Calculated properties

Q: What does DD-RSH-CAM give for TeZn ((001) plane strained biaxially by -1.5%, remaining dimensions unchanged)?
A: The theoretical min. direct gap is 2.756 eV.
When unstrained TeZn (F-43m) is measured, the band gap is 2.3 eV (bulk).

Task: estimate the DD-RSH-CAM result for rhombohedral ordered Hg0.25Zn0.75Se (R3m).
Answer: theoretical min. direct gap 1.488 eV